| compound | space group | case | method | remark | result |
|---|---|---|---|---|---|
| 4H-SiC | - | B_C-N_C associate, ground-state configuration in each charge state | r²SCAN | not checked against measurements | lowest principal value of the force dipole tensor at defect charge q = 0 (positive when it dilates the crystal) 2.7 eV; P_2 (q = 0), elastic dipole tensor eigenvalue with P_1 ≤ P_2 ≤ P_3 (positive for expansion) 3.2 eV; largest principal value of the elastic dipole tensor in charge state 0 (positive for lattice expansion) 3.7 eV |
| Ge in place of one Si atom 4.9 Å below the Ni/Si-terminated NiSi(111) surface | - | axes b < a < c | rev-vdW-DF2 | - | Ge height above the topmost atoms of the clean surface -4.90 Å; off-site relaxation distance of germanium 0.04 Å; Ge–Ni nearest-neighbour distance 2.34 Å; Ge–Si nearest-neighbour distance 2.71 Å; QTAIM charge of Ge 0.24 e; max. host atom displacement 0.09 Å |
| Al/Sc-terminated Al₃Sc(111) with one Al atom 2.5 Å below the surface replaced by Cl | - | - | rev-vdW-DF2 | this method missed its lab check on pure metals | Cl-for-Al substitutional energy with μ(Cl) = E(HCl, gas) − ½E(H₂, gas) and μ(Al) = E(solid Al) per atom 1.07 eV; segregation energy E_seg with respect to the same type of site at a depth of 4.9 Å (negative if this site is favoured) -0.39 eV |
| Pt(MeCp)Me3 adsorbed on a free monolayer of MoS2, with one top S in 16 missing | - | intact molecule, surface coverage 0.72 nm^-2 | HSE06-D3//r²SCAN+rVV10 | not checked against measurements; a bond of the surface opens | ΔE_ads (negative means binding) -0.95 eV |
| substrate-free Hf₀.₅Zr₀.₅O₂ film 12 cation layers thick, cut parallel to the (011) plane of the non-polar Pbcn crystal | - | clean slab, Hf and Zr on alternating planes, indexed to a 4.9 × 5.7 × 5.2 Å bulk cell | r²SCAN+rVV10 | the same calculation in HSE06 missed its lab check; the k-mesh can miss a band edge | IP (bulk VBM, higher-vacuum-level side) 8.05 eV; depth of the bulk valence band maximum below the lower of the two surface vacuum levels 7.66 eV |
| amorphous In-Ga-Zn-O (In:Ga:Zn = 1:2:1) | - | Ga atom (neighbours O at 1.80, 1.85 and 1.86 Å; H at 1.58 Å; nearest metal Zn at 2.98 Å; 1.58 Å from the defect) at an O vacancy holding one H (charge -1; as H on metal; the missing O was bonded to 3 Ga; nearest metals Ga at 1.4 Å, Zn at 2.0 Å, Ga at 2.3 Å, Zn at 3.0 Å and Ga at 3.2 Å) | HSE06 ΔSCF on r²SCAN geometries | not checked against measurements; a learned potential made the glass; metals trap two of the electrons, and in HSE06 such forms are almost never as stable as charge +1; without the cell's charged background, about 0.2 eV higher per unit of positive charge | ΔBE(Ga 2p) relative to the Ga mean in the defect-free film -0.24 eV |
| formation of OsO₂(HCOO)(OH) from OsO₄ and HCHO via gas-phase addition | - | - | r²SCAN-D4//ωB97X-D3(BJ) | not checked against measurements | ΔH‡(298 K) relative to separated reactants on the singlet surface 64.9 kJ mol⁻¹ |
| hydroxylated wurtzite ZnO(0001), with 5.6 bridging OH per nm² | - | etch step *Zn + *OH + HF(g) → *Zn-F + H2O(g) (HF turning OH into H2O), in-plane supercell area: 1.08 nm2 | RPBE//r²SCAN+rVV10 | not checked against measurements; a higher saddle may lie on the way; the polar slab has an unscreened field; the saddle covers only a later part of the step | activation energy referenced to the starting configuration of the path 0.25 eV; transition-state energy relative to the separated reactants -0.82 eV; overall energy barrier, desorption included (largest energy rise from any state to any later state) 0.62 eV |
| first intermediate in the aqueous oxidation of the Si-Si bond of Si(OH)-Si at a corner of a ten-atom cage cut from silicon and capped with H, as on a (111) face (a cluster model of silicon) by H2O2 | - | 3 further explicit waters, etchant at 1 mol/L, multistep oxidation; at this point: adduct | B3LYP-D4/C-PCM | - | Si-Si bond distance (bond to the leaving group) 2.369 Å |
| monoclinic (P21/c) HfO2 with Y on 6.25% of the cation sites and Ta on 6.25% of the cation sites | - | clamped to the polar phase's (001) plane at -2% biaxial strain, in its own lowest orientation, one quasi-random Hf28Y2Ta2O64 cell | LDA | not checked against measurements | tr(ε^S)/3 (static, relative) 17.1; zero-frequency out-of-plane permittivity, strain-clamped, with the long axis along the film normal and an in-plane twofold axis 14.5; average high-frequency dielectric constant ε_∞ 5.06; ε_min^S (static, smallest principal value) 14.2; intermediate principal static dielectric constant (strain-clamped) 18.0; largest eigenvalue of the static dielectric tensor at fixed strain 19.1 |
| gas-phase dissociation GaH(NMe3) → Ga(NMe3) + H | - | - | CCSD(T)//ωB97X-D3(BJ) | not checked against measurements | BDE(0 K) 2.92 eV |
| Si | - | Znᵢ, charge q = 0, n_def = 1×10²⁰ cm⁻³ | r²SCAN + T-matrix and Boltzmann transport | this method missed its lab check | LTC at room temperature with the defect modelled as massless and altering only the interatomic force constants 125 W m-1 K-1 |
| HCO(ads) → CH(ads) + O(ads) on the Mo(110) surface | - | - | optB88-vdW//rev-vdW-DF2 | the same calculation in rev-vdW-DF2 missed its lab check | activation barrier relative to the adsorbed reactant 0.27 eV |
| W(CH3)4 adsorbed on Si-terminated tetragonal WSi2(112) | - | - | rev-vdW-DF2 | some starts fell apart, so it may be short-lived | shortest adsorbate-surface W-W bond length 2.53 Å; d_min(W–Si), adsorbate W to surface Si 2.62 Å; d_min(C–Si), adsorbate C to surface Si 1.96 Å; maximum W-C bond length within the adsorbate 2.57 Å; maximum W-H bond length within the adsorbate 2.14 Å |
| aqueous-phase ligand exchange between [B(OH)₃] and H₂O₂ yielding [B(HO₂)(OH)₂] + H₂O | - | ligand, in any protonation state: peroxide | DLPNO-CCSD(T)/CBS//B3LYP-D4 plus ωB97M-V/SMD solvation with no outer waters | not checked against measurements, and ωB97M-V/SMD's mean absolute error on binding constants is 8.1 log units | base-10 logarithm of the equilibrium constant at 25 °C -2.2 |
| gaseous Si(allyl)F3 | - | name: (allyl)trifluorosilane | binary-encounter-Bethe (BEB) theory on Hartree-Fock orbitals with an ωB97M-V threshold | not checked against measurements | 100 eV total electron ionisation (EI) cross-section 11.4 Å²; 200 eV total electron ionisation (EI) cross-section 9.74 Å²; 500 eV total electron ionisation (EI) cross-section 6.10 Å²; 1000 eV total electron ionisation (EI) cross-section 3.80 Å² |
| platinum adatom on tungsten (110) | - | - | RPBE | the same calculation in r2SCAN+rVV10 missed its lab check on metal adatoms | E_ad, free-atom reference (negative for exothermic adsorption) -5.943 eV |
| the gas-phase reaction Si(OCH3)3(CH2CH2CH3) + B(OH)(OSiH3)2 → Si(OCH3)2(CH2CH2CH3)(OB(OSiH3)2) + CH3OH | - | second reactant: a molecular model of boron's hydroxyl; surface modeled: silica | transition-state theory with Eckart tunneling on ωB97M-V//ωB97X-D3(BJ) | not checked against measurements | log10 P_rxn (per collision, T = 100 °C, high-pressure limit) -18.9; log10 P_rxn (per collision, T = 200 °C, high-pressure limit) -16.5; log10 P_rxn (per collision, T = 300 °C, high-pressure limit) -14.9; log10 P_rxn (per collision, T = 400 °C, high-pressure limit) -13.8 |
| In-doped Ge (Fd-3m, 6.8×10²⁰ cm⁻³, 1.56 at.% substitutional In) | - | periodic neutral impurities, r2SCAN lattice of the undoped host, spin-orbit coupling neglected, conduction band minimum taken at the L point | TASK on r²SCAN geometries | not checked against measurements | Γ-valley energy relative to the conduction band minimum in the undoped host -0.077 eV; Δ(E_Γ − E_c) of the Γ conduction valley on doping 0.015 eV; energy of the conduction-band valley 0.81 of the way from the zone centre to X in the undoped crystal, measured from the conduction-band edge 0.439 eV; (E_Δ − E_c)_doped − (E_Δ − E_c)_undoped for the conduction valley at k = 0.81 ΓX -0.018 eV |
| bare Co(0001) surface relative to amorphous SiO₂ with 4.1 OH nm⁻² | - | initial uptake of HfCl4 after the inhibitor acetylacetone (enol) (100 Pa; a full layer wherever it stays), 10 Pa precursor partial pressure | transition-state theory on r²SCAN+rVV10 (no better than guessing on published processes) | this method missed its lab check on sticking probabilities; first steps on ideal surfaces, not a film's selectivity; one patch of a glass that a learned potential made; the limits are for a further step that takes 1 s or no time; the slab has a lower form; this approach missed its lab check on selectivity; uptake on Co(0001) is rough | lower estimate of log10 of the relative uptake rate, Co(0001) vs. SiO₂, at T = 150 °C -4.3; lower estimate of log10 of the relative uptake rate, Co(0001) vs. SiO₂, at T = 250 °C -6.6; lower estimate of log10 of the relative uptake rate, Co(0001) vs. SiO₂, at T = 350 °C -8.1; upper bound of log_10(r_Co(0001)/r_SiO₂), r = uptake rate, at 150 °C 0.0; upper bound of log_10(r_Co(0001)/r_SiO₂), r = uptake rate, at 250 °C 0.0; upper bound of log_10(r_Co(0001)/r_SiO₂), r = uptake rate, at 350 °C 0.0 |
| Mo₂C | #60 | Ni_Mo, chemical-potential range limited by precipitation of the pure elements or by vacancies forming spontaneously, without other compounds as competing phases | optB86b-vdW on r²SCAN geometries | not checked against measurements | heat of solution of bulk nickel at the Mo-rich limit 1.13 eV; heat of solution of bulk nickel at the C-rich limit 0.85 eV |
| gaseous GeCl3Br⁺ | - | doublet, cation of: bromotrichlorogermane | ωB97X-D3(BJ) | - | max. Hirshfeld spin on any one Cl atom 0.32; Hirshfeld atomic spin population of bromine 0.68 |
| amorphous InGaZnO₄ quenched at 270 K/ps | - | O atom (bonded to 2 In, 1 Ga and 1 Zn at 1.90 to 2.35 Å), defect-free quenched configuration #5 | HSE06 on r²SCAN geometries | such values missed their lab check; a learned potential made the glass | ¹⁷O quadrupolar coupling constant C_Q 2.08 MHz |
| gaseous Ni(EtCp)2 | - | name: bis(ethylcyclopentadienyl)nickel | B2GP-PLYP-D3(BJ)//ωB97X-D3(BJ) | not checked against measurements | vertical electron affinity (VEA) 0.61 eV; adiabatic electron affinity (anion optimises to a rearranged structure) 1.21 eV; vertical detachment energy (VDE) of the structurally rearranged anion 2.29 eV |